r2SCAN+rVV10 with HSE06 band edges predicts that a vacant Au site in AuKSe (Cmcm) has a (+1/0) CTL above the VBM of 0.36 eV, a (+1/0) CTL below the CBM of 2.38 eV, a (0/-1) CTL above the VBM of 0.53 eV and a (0/-1) CTL below the CBM of 2.21 eV.
r2SCAN+rVV10 predicts that ordered BaSe0.8S0.2(001) surface (Immm) (terminated by a half layer of BaS, with BaSe beneath, from the bulk band edges) has an electron affinity (EA) of 2.0 eV.